Bi8Te5Se (space group P2/m); DFT-LDA (remark: doubtful: it includes the strain energy of another functional's geometry); ΔE_mix vs. R-3m Bi4Te3 and R-3m Bi4Se3 -0.290 meV atom⁻¹